Calculated properties

With rev-vdW-DF2, we obtain for the Pt(111) slab with a single Ir-for-Pt substitution at 4.6 Å depth a Δz of Ir from the topmost clean-surface atoms (positive outward) of -4.57 Å, a distance of Ir from the ideal lattice position of 0.00 Å, a d_min(Ir–Pt) of 2.76 Å, a QTAIM charge of Ir of 0.17 e and a maximum displacement of the host atoms of 0.02 Å. With rev-vdW-DF2, we obtain for the Pd(100) slab with a single Ir-for-Pd substitution at 3.9 Å depth a Δz of Ir from the topmost clean-surface atoms (positive outward) of -3.87 Å, a distance of Ir from the ideal lattice position of 0.01 Å, a d_min(Ir–Pd) of 2.73 Å, a QTAIM charge of Ir of 0.01 e and a maximum displacement of the host atoms of 0.03 Å. Calculations on substitutional Ir on one Si site 1.4 Å below the Si-terminated NiSi2(111) surface with rev-vdW-DF2 yield a Δz of Ir from the topmost clean-surface atoms (positive outward) of -1.52 Å, a distance of Ir from the ideal lattice position of 0.08 Å, a d_min(Ir–Si) of 2.50 Å, a d_min(Ir–Ni) of 2.56 Å, a QTAIM charge of Ir of -0.99 e and a maximum displacement of the host atoms of 0.31 Å. With rev-vdW-DF2, we obtain for Ir in place of one Si atom 3.5 Å below the Ni-terminated δ-Ni2Si(100) surface (axes b < a < c) a Δz of Ir from the topmost clean-surface atoms (positive outward) of -3.76 Å, a distance of Ir from the ideal lattice position of 0.27 Å, a d_min(Ir–Ni) of 2.42 Å, a d_min(Ir–Si) of 2.57 Å, a QTAIM charge of Ir of -0.52 e and a maximum displacement of the host atoms of 0.35 Å. With rev-vdW-DF2, we obtain for substitutional Ir on one Si site 4.2 Å below the Si-terminated TaSi2(10-12) surface a Δz of Ir from the topmost clean-surface atoms (positive outward) of -3.96 Å, a distance of Ir from the ideal lattice position of 0.19 Å, a d_min(Ir–Si) of 2.48 Å, a d_min(Ir–Ta) of 2.63 Å, a QTAIM charge of Ir of -1.28 e and a maximum displacement of the host atoms of 0.24 Å.